DFT results

* Ni₂PAs (space group C2/m, no. 12), (0 1 0) facet, 8.7 Å thick: RPBE electronic density of states near the Fermi level (within about 0.2 eV) 0.461 states/eV per atom
* HfTiSi₄ (space group Amm2, no. 38), (0 1 0) facet, 3.6 Å thick: BLYP electronic density of states near the Fermi level (within about 0.2 eV) 0.973 states/eV per atom
* zirconium disilicide (ZrSi₂) (space group Cmcm, no. 63), (1 1 0) facet, 14.3 Å thick: r2SCAN electronic density of states near the Fermi level (within about 0.2 eV) 0.304 states/eV per atom
* TaSTe (space group R3m, no. 160), 2D form, 3-layer-thick film: LDA electronic density of states near the Fermi level (within about 0.2 eV) 0.738 states/eV per atom
* orthorhombic nickel germanide, (0 0 1) facet, 5.7 Å thick: PBEsol electronic density of states near the Fermi level (within about 0.2 eV) 0.560 states/eV per atom
* lead (Pb), (0001) surface slab, around 15 angstroms thick, outermost lead swapped out for antimony: PBE electronic density of states near the Fermi level (within about 0.2 eV) 0.628 states/eV per atom
* Ru₂CoCuAl₂ (space group Cmmm, no. 65), (1 0 0) facet, 4.1 Å thick: WC electronic density of states near the Fermi level (within about 0.2 eV) 1.128 states/eV per atom, spin polarisation of the electronic states near the Fermi level -48.95 %, largest local magnetic moment (spin contribution) 1.484 μB
* Mg₂LaNi (space group Cmcm, no. 63), (0 0 1) facet, 16.5 Å thick: LDA electronic density of states near the Fermi level (within about 0.2 eV) 0.567 states/eV per atom
* titanium carbide (TiC), (001) surface slab, around 11 angstroms thick, outermost titanium swapped out for zirconium: vdW-DF2 electronic density of states near the Fermi level (within about 0.2 eV) 0.223 states/eV per atom
* FeCo2Ni2 (space group I4/mmm), (110) surface, 5.3 Å film: PBE electronic density of states near the Fermi level (within about 0.2 eV) 1.412 states/eV per atom, spin polarisation of the electronic states near the Fermi level -76.68 %, largest local magnetic moment (spin contribution) 2.912 μB
* TiVO₄ (space group Cmmm, no. 65): PBE electronic density of states near the Fermi level (within about 0.2 eV) 0.484 states/eV per atom, spin polarisation of the electronic states near the Fermi level 99.64 %, largest local magnetic moment (spin contribution) 0.771 μB
* FeB-type YPt (space group Pnma), (001) surface, 11.0 Å film: PBEsol (remark: doubtful: the k-mesh, or the interpolation on it, may be too coarse) electronic density of states near the Fermi level (within about 0.2 eV) 0.523 states/eV per atom
* CeRh₂P₂ (space group P4/nmm, no. 129), (1 0 0) facet, 8.2 Å thick: MS2 electronic density of states near the Fermi level (within about 0.2 eV) 0.921 states/eV per atom
* B2 AgSc (space group Pm3̄m, no. 221), (1 1 0) facet, 9.6 Å thick: PBEsol electronic density of states near the Fermi level (within about 0.2 eV) 1.068 states/eV per atom
* MgW (space group Cmmm, no. 65): PBE electronic density of states near the Fermi level (within about 0.2 eV) 0.589 states/eV per atom
* tungsten (W) (space group Im3̄m, no. 229), (1 1 0) facet, 11.2 Å thick: LDA electronic density of states near the Fermi level (within about 0.2 eV) 0.719 states/eV per atom
* HfNb3S8 (space group P-3m1), sheet, 2 layers: PBE electronic density of states near the Fermi level (within about 0.2 eV) 0.454 states/eV per atom
* LaOs₂Si₂ (space group I4/mmm, no. 139): WC electronic density of states near the Fermi level (within about 0.2 eV) 0.485 states/eV per atom
* ε-tantalum nitride (space group P6̄2m, no. 189), (101̄0) facet, 15.1 Å thick: PBEsol electronic density of states near the Fermi level (within about 0.2 eV) 0.370 states/eV per atom
* MnFe₆ (space group C2/m, no. 12), (1 0 0) facet, 13.3 Å thick: PBE electronic density of states near the Fermi level (within about 0.2 eV) 1.053 states/eV per atom, spin polarisation of the electronic states near the Fermi level 23.61 %, largest local magnetic moment (spin contribution) 2.709 μB
* Pt₂SSe₂Te (space group Cm, no. 8): PBE electronic density of states near the Fermi level (within about 0.2 eV) 0.224 states/eV per atom
* Ag (space group Fm-3m), (111) surface, 4.7 Å film: SCC-DFTB (tight binding) electronic density of states near the Fermi level (within about 0.2 eV) 0.346 states/eV per atom
* GaAl₂ (space group C2/m, no. 12), (0 0 1) facet, 4.7 Å thick: PBE (remark: doubtful: the k-mesh, or the interpolation on it, may be too coarse) electronic density of states near the Fermi level (within about 0.2 eV) 0.592 states/eV per atom
* Fe₂Ni₃ (space group Immm, no. 71), (0 0 1) facet, 19.0 Å thick: LDA electronic density of states near the Fermi level (within about 0.2 eV) 0.981 states/eV per atom, spin polarisation of the electronic states near the Fermi level -65.89 %, largest local magnetic moment (spin contribution) 2.650 μB
* L10 NiPd, (1 1 0) facet, 7.5 Å thick: r2SCAN electronic density of states near the Fermi level (within about 0.2 eV) 1.198 states/eV per atom, spin polarisation of the electronic states near the Fermi level -74.57 %, largest local magnetic moment (spin contribution) 1.058 μB
* NaYBi (space group I4/mmm, no. 139), (0 0 1) facet, 8.3 Å thick: PBEsol electronic density of states near the Fermi level (within about 0.2 eV) 0.598 states/eV per atom
* CoCu (space group P6̄m2, no. 187): PBE electronic density of states near the Fermi level (within about 0.2 eV) 0.981 states/eV per atom, mean magnitude of the group velocity on the Fermi surface 3.279 10⁵ m/s, spin polarisation of the electronic states near the Fermi level -65.77 %, largest local magnetic moment (spin contribution) 1.608 μB
* NbSSe (space group P63mc), sheet, 2 layers: rev-vdW-DF2 electronic density of states near the Fermi level (within about 0.2 eV) 0.918 states/eV per atom
* HfZr₄N₅ (space group Immm, no. 71), (0 1 0) facet, 6.8 Å thick: vdW-DF (remark: doubtful) electronic density of states near the Fermi level (within about 0.2 eV) 0.373 states/eV per atom
* PdNiGeSi, (010) surface slab, ca. 12 Å thick, in the ordered crystal's own setting: PBE electronic density of states near the Fermi level (within about 0.2 eV) 0.538 states/eV per atom
* NiCuAl (space group P3m1, no. 156), (112̄0) facet, 4.0 Å thick: PBEsol electronic density of states near the Fermi level (within about 0.2 eV) 0.994 states/eV per atom
* α-titanium, (0001) facet, 18.6 Å thick: PBEsol electronic density of states near the Fermi level (within about 0.2 eV) 1.389 states/eV per atom